Task: estimate the PBEsol result for T′-CuLa2O4 (+3.6% [110] uniaxial strain).
Answer: E_strained − E_unstrained 13.57 meV atom⁻¹